Computed values

Q: What does r2SCAN give for Be at the Σ5 (210)[001] symmetric tilt grain boundary in bcc Mo (one solute atom per 0.89 nm²) (remark: not checked against measurements)?
A: The free surface segregation energy E_seg (bulk Mo substitutional reference, most stable site on either fracture surface, exothermic negative) is -1.53 eV.